{"compound": "NbW₃Ru₂C₃", "space_group": "P3m1", "method": "PET-MAD-S 1.6 (machine-learned potential)", "bulk modulus K [GPa]": 268}
{"compound": "BAl₃P₃Sb", "space_group": "Pmm2", "method": "SG4", "bulk modulus K [GPa]": 87}
{"compound": "TiZrSb", "space_group": "I4mm", "method": "GGA-PBEsol", "bulk modulus K [GPa]": 120}
{"compound": "In4As3Bi", "space_group": "P-43m", "method": "GGA-PBEsol", "bulk modulus K [GPa]": 49}
{"compound": "HfNb4Mo", "space_group": "Amm2", "method": "GGA-PBEsol", "bulk modulus K [GPa]": 174}
{"compound": "PtSi₂", "space_group": "Fm-3m", "method": "r2SCAN meta-GGA", "bulk modulus K [GPa]": 169}
{"compound": "SrPdZnGa₂", "space_group": "I-4m2", "method": "GGA-PBEsol", "bulk modulus K [GPa]": 70}
{"compound": "KCd₂InSe₂S₂", "space_group": "Fmm2", "method": "GGA-PBEsol", "bulk modulus K [GPa]": 33}
{"compound": "MgHgS₂", "space_group": "I-42d", "method": "MACE-MPA-0 (machine-learned potential)", "bulk modulus K [GPa]": 52}
{"compound": "B4CO4", "space_group": "I-4", "method": "PET-OMAD-S (machine-learned potential)", "bulk modulus K [GPa]": 246}
{"compound": "Ru3Al2Sn", "space_group": "P-3m1", "method": "HSE06 hybrid DFT", "bulk modulus K [GPa]": 222}
{"compound": "ScPtP", "space_group": "P-6m2", "method": "GGA-PBEsol", "bulk modulus K [GPa]": 145}
{"compound": "Au₂CuSn", "space_group": "R3m", "method": "HSE06 hybrid DFT", "bulk modulus K [GPa]": 90}
{"compound": "CdI₂Cl", "space_group": "C2", "method": "GGA-PBEsol", "bulk modulus K [GPa]": 5}
{"compound": "Ti₃WNi₂", "space_group": "P4/mmm", "method": "MACE-MPA-0 (machine-learned potential)", "bulk modulus K [GPa]": 154}
{"compound": "Al₂InB₂As₅", "space_group": "Cm", "method": "PET-MAD-S 1.6 (machine-learned potential)", "bulk modulus K [GPa]": 81}
{"compound": "NiCuIn", "space_group": "F-43m", "method": "PET-OMat-S (machine-learned potential)", "bulk modulus K [GPa]": 94}
{"compound": "In₂Al₃Sb₅", "space_group": "Imm2", "method": "GGA-PBEsol", "bulk modulus K [GPa]": 49}
{"compound": "Pd₂Sn₂SeS₅", "space_group": "Cm", "method": "rVV10", "bulk modulus K [GPa]": 30}
{"compound": "KLi5Bi2", "space_group": "P3m1", "method": "GGA-PBEsol", "bulk modulus K [GPa]": 18}
{"compound": "Y₄S₃O₄", "space_group": "Amm2", "method": "GGA-PBEsol", "bulk modulus K [GPa]": 103}
{"compound": "ScHBrI", "space_group": "R3m", "method": "rVV10", "bulk modulus K [GPa]": 33}
{"compound": "In₂Al₂AsSb₃", "space_group": "R3m", "method": "MACE-MPA-0 (machine-learned potential)", "bulk modulus K [GPa]": 45}
{"compound": "Ni2CuGa3", "space_group": "P-3m1", "method": "PET-OMat-S (machine-learned potential)", "bulk modulus K [GPa]": 133}
{"compound": "K₂VCl₃F", "space_group": "Immm", "method": "PET-OMat-S (machine-learned potential)", "remark": "not the ground state", "bulk modulus K [GPa]": 27}
{"compound": "Ru₆ZnSi", "space_group": "P4/mmm", "method": "PET-OMat-S (machine-learned potential)", "bulk modulus K [GPa]": 245}
{"compound": "AgAl5", "space_group": "P-3m1", "method": "GGA-PBEsol", "bulk modulus K [GPa]": 89}
{"compound": "TaNb4", "space_group": "I4/m", "method": "GGA-PBEsol", "bulk modulus K [GPa]": 187}
{"compound": "LaCo₂Al₂B", "space_group": "P4/mmm", "method": "GGA-PBEsol", "bulk modulus K [GPa]": 124}
{"compound": "Ag₂SnGeBr₆", "space_group": "R3", "method": "GGA-PBEsol", "bulk modulus K [GPa]": 17}
{"compound": "BaSrLu₂Se₆", "space_group": "Cm", "method": "GGA-PBEsol", "bulk modulus K [GPa]": 31}
{"compound": "Mg₂AsN₃", "space_group": "Cmc2₁", "method": "PET-OMAD-S (machine-learned potential)", "bulk modulus K [GPa]": 133}